1. a-Nb0.55Si0.45O2.27: r2SCAN+rVV10 (remark: a learned potential made the glass; the cells have voids; this method failed its lab check; its conductivities tend to be low) Allen-Feldman thermal conductivity at 300 K 0.691 W/(m K), thermal diffusivity at 300 K 0.381 mm²/s